Simulation summary

Compound & Symmetry & Theory & Result \\
\hline
Ti3AlO & Pm-3m & r2SCAN & mean Bader charge (Ti) 0.96 e; mean Bader charge (Al) -1.30 e; mean Bader charge (O) -1.58 e \\
Li2Al2SeS3 & C2 & r2SCAN & shear modulus 23.3 GPa; Young's modulus 60.0 GPa; Poisson ratio 0.29; density 2.45 g/cm³; hydrostatic bulk modulus 46.7 GPa; universal anisotropy index 1.2 \\